{"compound": "monoclinic ordered InP0.6As0.4", "space_group": "Cm, monoclinic", "system": "[010] axis strained uniaxially by -2.4%", "method": "DFT-r2SCAN", "volume per atom [A^3/atom]": 26.5}